An atomically thin sheet of SnPb2Ge3Se6 was studied in SevenNet-l3i5 (machine-learned potential), where its ΔE_mix vs. isostructural 2D SnGeSe2 and 2D PbGeSe2 equals -1.440 meV per atom.